r2SCAN+rVV10 run on Ba₃TaAs₄ [Pnma] finished: formation energy = -1.14 eV per atom